## tetragonal InTiZr2 [P4/mmm], neutral missing In atom, relative to the pure elements, supercell of 32 atoms
r²SCAN+SOC results
remark: doubtful: it includes the strain energy of another functional's geometry
formation energy: 3.7 eV

## tetragonal CaBa8 [I4/mmm], (100) facet, film 6.4 angstroms in thickness
PET-MAD-S 1.6 (machine-learned potential) results
surface energy: 0.3 J/m2

## monoclinic Al2GaInB2Sb6 [C2]
v2-sregTM results
theoretical band gap: 0.0 eV

## M-type GdTaO4 [C2/c], (010) surface, 16.5 Å film
r²SCAN results
magnetic moment: 1.2 μB/atom